ZnSiPSb (Cc) | r²SCAN | shortest center-to-vertex distance in the Si coordination polyhedron: 2.280 Å | longest Si–neighbour distance in the first coordination sphere: 2.575 Å
SnSiGe2 (Pm) | r²SCAN | shortest center-to-vertex distance in the Si coordination polyhedron: 2.392 Å | longest Si–neighbour distance in the first coordination sphere: 2.552 Å
Cu2CdSiS2Te2 (C2) | HSE | shortest center-to-vertex distance in the Si coordination polyhedron: 2.162 Å | longest Si–neighbour distance in the first coordination sphere: 2.162 Å
Si3C2 (Cm) | r²SCAN | shortest center-to-vertex distance in the Si coordination polyhedron: 1.837 Å | longest Si–neighbour distance in the first coordination sphere: 2.352 Å